Compound, Symmetry, Functional, Remark, Hole conductivity effective mass (directional harmonic mean) [m0]
HfSi2O6, C222, rSCAN, doubtful, 2.304
monoclinic Bi3LaO8, "Cm, monoclinic", TPSS, -, 2.809
W2MoO6, P3m1, r2SCAN+rVV10, -, 0.487
Ga5Al3Te8, P3m1, PBE+D3(BJ), -, 0.216